## (Zn, Si) co-doped layered hexagonal AlN with 16.7% Zn and 16.7% Si on the cation sites, layers held flat, epitaxially strained to the (0001) plane of the wurtzite phase at -1% biaxial strain, single Al₃₂Zn₈Si₈N₄₈ SQS
r2SCAN+rVV10 results
remark: not checked against measurements
relative energy with respect to the wurtzite film: 572.9 meV per formula unit

## (Ca, Ti) co-doped layered hexagonal AlN with 8.33% Ca and 8.33% Ti on the cation sites, layers held flat, epitaxially strained to the (0001) plane of the wurtzite phase at -2% biaxial strain, single Al₄₀Ca₄Ti₄N₄₈ SQS
DFT-LDA results
remark: not checked against measurements
relative energy with respect to the wurtzite film: 486.5 meV per formula unit

## Y-substituted AlN in the layered hexagonal phase, kept flat, with Y at 8.33% cation-site occupancy, epitaxially strained to the (0001) plane of the wurtzite phase at -1% biaxial strain, single Al₄₄Y₄N₄₈ SQS
HSE06 on r2SCAN+rVV10 geometries results
remark: not checked against measurements
relative energy with respect to the wurtzite film: 476.9 meV per formula unit

## Zr-doped layered hexagonal Al₀.₇₅Sc₀.₂₅N with charge-compensating cation vacancies (Zr on 6.25%, vacancies on 2.08% of cation sites), layers held flat, epitaxially strained to the (0001) plane of the wurtzite phase at +2% biaxial strain, single Al₃₂Sc₁₂Zr₃N₄₈ SQS
DFT-LDA results
remark: not checked against measurements
relative energy with respect to the wurtzite film: 62.1 meV per formula unit

## layered hexagonal (held flat) AlN with Si on 6.25% of the cation sites and compensating vacancies on 2.08% of the cation sites, clamped to the wurtzite phase's (0001) plane at 0% biaxial strain, one quasi-random Al44Si3N48 cell
r2SCAN+rVV10 results
remark: not checked against measurements
relative energy with respect to the wurtzite film: 407.2 meV per formula unit

## (Ca, Si) co-doped layered hexagonal GaN with 8.33% Ca and 8.33% Si on the cation sites, layers held flat, epitaxially strained to the (0001) plane of the wurtzite phase at +2% biaxial strain, single Ga₄₀Ca₄Si₄N₄₈ SQS
r²SCAN results
remark: not checked against measurements
relative energy with respect to the wurtzite film: 449.4 meV per formula unit

## Lu-substituted GaN in the layered hexagonal phase, kept flat, with Lu at 33.3% cation-site occupancy, epitaxially strained to the (0001) plane of the wurtzite phase at -3% biaxial strain, single Ga₃₂Lu₁₆N₄₈ SQS
HSE06 on r2SCAN+rVV10 geometries results
remark: not checked against measurements
relative energy with respect to the wurtzite film: 447.3 meV per formula unit

## layered hexagonal (held flat) ZnO with Be on 25% of the cation sites, clamped to the wurtzite phase's (0001) plane at +2% biaxial strain, one quasi-random Zn36Be12O48 cell
DFT-LDA results
remark: not checked against measurements
relative energy with respect to the wurtzite film: 198.0 meV per formula unit

## (Mg, Hf) co-doped layered hexagonal AlN with 8.33% Mg and 8.33% Hf on the cation sites, layers held flat, epitaxially strained to the (0001) plane of the wurtzite phase at -1% biaxial strain, single Al₄₀Mg₄Hf₄N₄₈ SQS
HSE06 on r2SCAN+rVV10 geometries results
remark: not checked against measurements
relative energy with respect to the wurtzite film: 394.4 meV per formula unit

## layered hexagonal (held flat) AlN with Mg on 8.33% of the cation sites and Zr on 8.33% of the cation sites, clamped to the wurtzite phase's (0001) plane at +1% biaxial strain, one quasi-random Al40Mg4Zr4N48 cell
r2SCAN+rVV10 results
remark: not checked against measurements
relative energy with respect to the wurtzite film: 256.0 meV per formula unit

## (Ca, Ti) co-doped layered hexagonal AlN with 16.7% Ca and 16.7% Ti on the cation sites, layers held flat, epitaxially strained to the (0001) plane of the wurtzite phase at -2% biaxial strain, single Al₃₂Ca₈Ti₈N₄₈ SQS
r2SCAN+rVV10 results
remark: not checked against measurements
relative energy with respect to the wurtzite film: 479.7 meV per formula unit

## layered hexagonal (held flat) AlN with Hf on 6.25% of the cation sites and compensating vacancies on 2.08% of the cation sites, clamped to the wurtzite phase's (0001) plane at -2% biaxial strain, one quasi-random Al44Hf3N48 cell
HSE06 on r2SCAN+rVV10 geometries results
remark: not checked against measurements
relative energy with respect to the wurtzite film: 495.6 meV per formula unit

## Zr-doped layered hexagonal AlN with charge-compensating cation vacancies (Zr on 6.25%, vacancies on 2.08% of cation sites), layers held flat, epitaxially strained to the (0001) plane of the wurtzite phase at +3% biaxial strain, single Al₄₄Zr₃N₄₈ SQS
r2SCAN+rVV10 results
remark: not checked against measurements
relative energy with respect to the wurtzite film: 140.9 meV per formula unit

## (Mg, Ti) co-doped layered hexagonal AlN with 16.7% Mg and 16.7% Ti on the cation sites, layers held flat, epitaxially strained to the (0001) plane of the wurtzite phase at -3% biaxial strain, single Al₃₂Mg₈Ti₈N₄₈ SQS
HSE06 on r2SCAN+rVV10 geometries results
remark: not checked against measurements
relative energy with respect to the wurtzite film: 494.7 meV per formula unit

## layered hexagonal (held flat) AlN with Mg on 8.33% of the cation sites and Ti on 8.33% of the cation sites, clamped to the wurtzite phase's (0001) plane at -1% biaxial strain, one quasi-random Al40Mg4Ti4N48 cell
r²SCAN results
remark: not checked against measurements
relative energy with respect to the wurtzite film: 400.4 meV per formula unit

## layered hexagonal (held flat) GaN with Zn on 8.33% of the cation sites and Si on 8.33% of the cation sites, clamped to the wurtzite phase's (0001) plane at +2% biaxial strain, one quasi-random Ga40Zn4Si4N48 cell
GGA-PBEsol results
remark: not checked against measurements
relative energy with respect to the wurtzite film: 433.0 meV per formula unit